Simulation summary

According to TASK on r²SCAN geometries, In-substituted 4H-SiC (P63mc, 2.78% of C atoms replaced, dopant density 1.3×10²¹ cm⁻³) (neutral dopants periodically arranged on hexagonal sites (4 Si neighbors, symmetry 3m), undoped lattice constants from r2SCAN, SOC omitted) (remark: not checked against measurements; another form is close in energy, and other methods may prefer it) has a CBM weight on In of 7.5 % and a spin splitting at the bottom of the conduction band (E_minority − E_majority) of 0.024 eV. According to HSE06 on r²SCAN geometries, In-substituted 4H-SiC (P63mc, 2.08% of C atoms replaced, dopant density 1.0×10²¹ cm⁻³) (neutral dopants periodically arranged on hexagonal sites (4 Si neighbors, symmetry 3m), undoped lattice constants from r2SCAN, SOC omitted) (remark: not checked against measurements; another form is close in energy, and other methods may prefer it) has a CBM weight on In of 3.5 % and a spin splitting at the bottom of the conduction band (E_minority − E_majority) of 0.013 eV.